DFT results

ScPdAuAg [#119], (100) slab, 8.0 Å thick | DFT-PBEsol | density of states within about 0.2 eV of the Fermi energy 0.813 states/eV per atom
Mo₃ReS₄Se₄ [#44], neutral V_{Mo} defect (next to 3 S and 3 Se), calculated in a cell of 24 atoms | rVV10 | density of states within about 0.4 eV of the Fermi energy 0.488 states/eV per atom
LaRuGe [#129] | DFT-r2SCAN | V/N 22.2 Å3/atom
LaCuIn₂ [#63], (100) slab, 9.0 Å thick | r2SCAN+SOC | surface energy γ 1.08 J m-2